Calculations on orthorhombic SrCaCl4 [Cmmm, no. 65] with hybrid DFT (HSE06) yield a calculated bandgap energy of 6.61 eV.
When unstrained Co2B (I4/mcm) is measured, the band gap is 0 eV (a metal, no gap). With DFT-PBEsol, we obtain for tetragonal dicobalt boride [I4/mcm, no. 140] (+1.6% (001) biaxial strain, out-of-plane dimension fixed) a calculated bandgap energy of 0.00 eV.